With DFT-PBEsol, we obtain for Au$_2$PdIn (No. 123) (under biaxial strain of -3% in the (001) plane, other dimensions fixed) (remark: without LO-TO splitting) a highest zone-center phonon frequency of 190 cm⁻¹.
With EAM (force field), we obtain for Fe7Co (Im-3m) (+2% biaxial strain in the (001) plane, other dimensions held) an energy relative to the unstrained cell of 10.62 meV/atom and a mean in-plane stress, positive in tension of 7.027 GPa.
With HSE06@PBE, we obtain for In2O3 (Pbca) a computed band gap of 2.28 eV. When In2O3 (bixbyite, Ia-3) is measured, the optical gap is 3.71 eV.
With PET-OMAD-S (machine-learned potential), we obtain for MgPb$_4$S$_3$Se$_2$ (No. 8) a formation energy of -0.69 eV per atom.